DFT results

Q: What does rev-vdW-DF2 give for CH2CHCCH(a) → CHCHCCH(a) + H(a) on the Ru(10-11) facet (remark: this method missed its lab check)?
A: The E_a from the adsorbed reactant is 0.29 eV and the E_TS − E(gas-phase reactant) is -3.95 eV.

Q: What does r2SCAN+rVV10//rev-vdW-DF2 give for the reaction BF3* → BF2* + F* on Mo(111) (remark: the same calculation in rev-vdW-DF2 missed its lab check)?
A: The E_a from the adsorbed reactant is 0.38 eV and the E_TS − E(gas-phase reactant) is -1.08 eV.